Calculated properties

reaction H2* + Br* → HBr* + H* on Si-terminated HfSi(210) (axes b < c < a) by optB88-vdW//rev-vdW-DF2 (remark: the same calculation in rev-vdW-DF2 missed its lab check; probably too high; no saddle, and the path may rise further) → energy of the proposed path's top above the separately adsorbed reactants 2.08 eV
the reaction MoO2Br2* + SiI3* → MoO2Br* + SiBrI3* on Si-terminated Mo5Si3(110) by r²SCAN+rVV10//rev-vdW-DF2 (remark: the same calculation in rev-vdW-DF2 missed its lab check; close to its periodic image, so may depend on the cell's size; the barrier may be far too high, as the top wasn't joined to the reactant; no saddle, as the path falls straight to the products) → energy of the proposed path's top above the separately adsorbed reactants 0.80 eV
the reaction RhCl(CO)2* + Al* → Rh(CO)2* + AlCl* on Rh(111) precovered with 11.9 Al per nm², 1.01 nm² cell by r²SCAN+rVV10//rev-vdW-DF2 (remark: the same calculation in rev-vdW-DF2 missed its lab check on clean surfaces' barriers; a bond is so stretched that an adsorbate may be little more than its pieces; an adsorbed state may be short-lived; it may split as it lands; the surface itself rearranges; the layer rearranges into a higher form than its reference, and a lower one may exist; the search may have missed a lower arrangement of the layer; the barrier may be too low, as DFT didn't follow the whole path; no saddle, as the path falls straight to the products; the slab's lower magnetic state isn't used; the top lies below the separated reactants or products) → energy of the proposed path's top above the separately adsorbed reactants -0.12 eV
conversion of Mo(NH2)I2* and H* to Mo(NH2)I* and HI* on the mixed Mo–N termination of β-Mo2N(001) by RPBE//rev-vdW-DF2 (remark: the program warned about an electronic state; no saddle, and the path may rise further) → energy of the proposed path's top above the separately adsorbed reactants 1.77 eV
reaction Ni(tmeda)Cl* + AlH(CH3)2Cl* → NiH(tmeda)Cl* + Al(CH3)2Cl* on Al-terminated NiAl(100), tmeda: tetramethylethylenediamine by optB88-vdW//rev-vdW-DF2 (remark: the same calculation in rev-vdW-DF2 missed its lab check; a bond is so stretched that an adsorbate may be little more than its pieces; the barrier may be far too high, as the path may not begin at the reactant's lowest pose; no saddle, as the path falls straight to the products) → energy of the proposed path's top above the separately adsorbed reactants 0.48 eV